First-principles data

| crystal | case | theory | remark | wavenumber of the soft transverse optical phonon polarised along a [cm-1] | frequency of the soft mode polarized along b [cm-1] | soft-mode frequency (E ∥ c) [cm-1] | relative contribution of the soft mode to the lattice dielectric constant along a | b-axis soft-mode contribution normalized to the b-axis ionic dielectric constant | Δε_soft/ε_ion along c |
|---|---|---|---|---|---|---|---|---|---|
| S-alloyed anatase TiO2 with 1 S on the O sublattice per 16 formula units | stress-free, space group P1, the ideal anatase cell's axes a ≤ b | r²SCAN+rVV10 | this method missed its lab check; functionals give different space groups; the cell is polar, so this may be a frozen ferroelectric's response | 266 | 79 | 332 | 0.34 | 0.15 | 0.23 |
| La/K co-doped perovskite CaTiO3 (1 La_Ca + 1 K_Ca per 8 f.u.) | lowest arrangement found, stress-free, space group R3, pseudocubic axes a ≤ b ≤ c | PBEsol | the same calculation in r2SCAN+rVV10 missed its lab check; the perovskite cell's tilts and polarity may come from its cation order; the cell is polar, so this may be a frozen ferroelectric's response | 59 | 59 | 59 | 0.56 | 0.56 | 0.56 |
| Ruddlesden-Popper form of Ba5Hf4O13 | SG I4/mmm, stress = 0, ideal RP axes a ≤ b | r²SCAN+rVV10 | this method missed its lab check | 114 | 114 | 123 | 0.29 | 0.29 | 0.26 |
| In-substituted perovskite CaTiO3 (1 In_Ti + 1 H_i per 8 f.u.) | lowest-energy configuration found, zero stress, space group P1, pseudocubic axes with a ≤ b ≤ c | PBEsol | the same calculation in r2SCAN+rVV10 missed its lab check; the cell is polar, so this may be a frozen ferroelectric's response | 119 | 73 | 147 | 0.16 | 0.73 | 0.07 |
| perovskite NaTaO3 | (110) film at +2% biaxial strain, space group Pna21, pseudocubic axes a ≤ b | LDA | the same calculation in r2SCAN+rVV10 missed its lab check; functionals disagree on how polar it is; the cell is polar, so this may be a frozen ferroelectric's response; r2SCAN+rVV10 missed a lab check of how strain shifts anatase's soft mode; the soft mode is very sensitive to the pseudopotentials | 93 | 93 | 39 | 0.24 | 0.24 | 0.97 |
| In/F co-doped BaZrO3 perovskite (1 In replacing Zr and 1 F replacing O per 8 f.u.) | configuration: lowest-energy found, stress: none, space group: Pm, axes: pseudocubic (a ≤ b ≤ c) | PBEsol | the same calculation in r2SCAN+rVV10 missed its lab check; the cell is polar, so this may be a frozen ferroelectric's response; its symmetry isn't settled | 108 | 120 | 98 | 0.43 | 0.20 | 0.48 |
| Ca/Zr co-doped BaTiO3 perovskite (1 Ca replacing Ba and 1 Zr replacing Ti per 8 f.u.) | stress-free crystal modeled by one SQS with R3m symmetry, pseudocubic lattice constants a ≤ b ≤ c | r²SCAN+rVV10 | this method missed its lab check; the cell is polar, so this may be a frozen ferroelectric's response | 74 | 74 | 74 | 0.23 | 0.23 | 0.23 |
| rutile-phase TiO2 containing 1 V in place of Ti and 1 N in place of O per 16 formula units | lowest-energy arrangement identified, zero stress, space group Cm (No. 8), axes of the ideal rutile cell with a ≤ b | PBEsol | the same calculation in r2SCAN+rVV10 missed its lab check; the cell is polar, so this may be a frozen ferroelectric's response; undoped rutile TiO2 comes out much too soft | 63 | 63 | 91 | 0.21 | 0.21 | 0.18 |
| a (111) superlattice of perovskite CaTiO3 and CaHfO3 | 1 and 1 cation planes in turn, stress-free, space group P21/c, pseudocubic axes a ≤ b ≤ c | r²SCAN+rVV10 | this method missed its lab check | 154 | 188 | 188 | 0.38 | 0.11 | 0.11 |
| Y/W co-substituted anatase TiO2 with 2 Y and 1 W on the Ti sublattice per 16 f.u. | stress-free P1 structure, lowest-energy arrangement identified, parent anatase axes, a ≤ b | r²SCAN+rVV10 | this method missed its lab check; the cell is polar, so this may be a frozen ferroelectric's response | 246 | 246 | 304 | 0.16 | 0.23 | 0.10 |
| anatase-based superlattice with TiO2 and ZrO2 layers parallel to the (001) plane | 5/1 stacking of cation planes, stress-free, space group C2, ideal anatase axes with a ≤ b | PBEsol | the same calculation in r2SCAN+rVV10 missed its lab check; functionals disagree on whether it's polar; the cell is polar, so this may be a frozen ferroelectric's response | 216 | 216 | 339 | 0.27 | 0.27 | 0.36 |
| perovskite BaTiO3 with 2 Er substituting for Ti and 1 O vacancy per 8 formula units | lowest-energy configuration found, zero stress, space group P1, pseudocubic axes with a ≤ b ≤ c | LDA | the same calculation in r2SCAN+rVV10 missed its lab check | 166 | 165 | 162 | 0.22 | 0.20 | 0.15 |
| Zr-doped Sr5Ti4O13 (Ruddlesden-Popper phase, 1 Ti replaced per 2 formula units) | relaxed to zero stress, space group P1, axes of the undistorted Ruddlesden-Popper cell, a ≤ b | PBEsol | the same calculation in r2SCAN+rVV10 missed its lab check; functionals disagree on whether it's polar; the cell is polar, so this may be a frozen ferroelectric's response | 63 | 70 | 113 | 0.10 | 0.29 | 0.16 |
| (110)-oriented rock-salt MgO/ZnO superlattice | 2 and 2 cation planes in turn, stress-free, space group Pmmn, pseudocubic axes a ≤ b | LDA | the same calculation in r2SCAN+rVV10 missed its lab check | 165 | 165 | 214 | 0.25 | 0.25 | 0.22 |
| rutile TiO2 with 2 Y for Ti and 1 Mo for Ti in 16 formula units | lowest arrangement found, stress-free, space group P1, the ideal rutile cell's axes a ≤ b | LDA | the same calculation in r2SCAN+rVV10 missed its lab check; the rutile cell is partly reconstructed; the rutile cell can't hold a distortion that may lower it; the cell is polar, so this may be a frozen ferroelectric's response; undoped rutile TiO2 comes out much too soft | 82 | 82 | 57 | 0.14 | 0.10 | 0.14 |
| La/Sc co-doped BaTiO3 perovskite (1 La replacing Ba and 1 Sc replacing Ti per 8 f.u.) | stress-free crystal modeled by one SQS with R3m symmetry, pseudocubic lattice constants a ≤ b ≤ c | r²SCAN+rVV10 | this method missed its lab check; the cell is polar, so this may be a frozen ferroelectric's response | 77 | 77 | 77 | 0.12 | 0.12 | 0.12 |
| La/Sc co-doped BaTiO3 perovskite (2 La replacing Ba and 2 Sc replacing Ti per 8 f.u.) | SG Cm, 1 SQS, stress = 0, pseudocubic a ≤ b ≤ c | LDA | the same calculation in r2SCAN+rVV10 missed its lab check; the cell is polar, so this may be a frozen ferroelectric's response | 69 | 147 | 147 | 0.29 | 0.17 | 0.17 |
| rock-salt MgO with 2 Ti for Mg and 4 Li for Mg in 16 formula units | lowest arrangement found, stress-free, space group C2/m, pseudocubic axes a ≤ b ≤ c | LDA | the same calculation in r2SCAN+rVV10 missed its lab check | 259 | 259 | 199 | 0.10 | 0.10 | 0.20 |
| perovskite compound KNbO3 | R3m phase, (111) film, biaxial strain of -2%, a ≤ b ≤ c in pseudocubic notation | r²SCAN+rVV10 | this method missed its lab check; the cell is polar, so this may be a frozen ferroelectric's response; r2SCAN+rVV10 missed a lab check of how strain shifts anatase's soft mode | 187 | 187 | 187 | 0.52 | 0.52 | 0.52 |
| anatase TiO2:Gd,F (1 Gd replacing Ti, 1 F replacing O, 16-formula-unit cell) | stress-free P1 structure, lowest-energy arrangement identified, parent anatase axes, a ≤ b | LDA | the same calculation in r2SCAN+rVV10 missed its lab check; functionals give different space groups; the cell is polar, so this may be a frozen ferroelectric's response | 256 | 38 | 294 | 0.53 | 0.41 | 0.14 |
| anatase TiO2 with 1 Lu for Ti and 1 Ta for Ti in 16 formula units | lowest arrangement found, stress-free, space group Pm, the ideal anatase cell's axes a ≤ b | r²SCAN+rVV10 | this method missed its lab check; the cell is polar, so this may be a frozen ferroelectric's response | 237 | 79 | 310 | 0.47 | 0.20 | 0.13 |
| La/P co-substituted anatase TiO2 with 1 La and 1 P on the Ti sublattice per 16 f.u. | stress-free P1 structure, lowest-energy arrangement identified, parent anatase axes, a ≤ b | LDA | the same calculation in r2SCAN+rVV10 missed its lab check; the cell is polar, so this may be a frozen ferroelectric's response | 281 | 252 | 303 | 0.14 | 0.11 | 0.08 |
| perovskite SrZrO3 with 1 Zn and 2 Nb both substituting for Zr per 8 formula units | lowest-energy config. found, stress = 0, SG P-1, pseudocubic a ≤ b ≤ c | r²SCAN+rVV10 | this method missed its lab check | 192 | 85 | 174 | 0.08 | 0.10 | 0.17 |
| Ruddlesden-Popper form of Ba4Ti3O10 | -2% biaxially strained (001) film, I4/mmm structure, axes as in the high-symmetry RP parent cell, a ≤ b | LDA | the same calculation in r2SCAN+rVV10 missed its lab check; functionals disagree on whether it's polar; the soft mode is very sensitive to the pseudopotentials; r2SCAN+rVV10 missed a lab check of how strain shifts anatase's soft mode | 129 | 129 | 116 | 0.65 | 0.65 | 0.29 |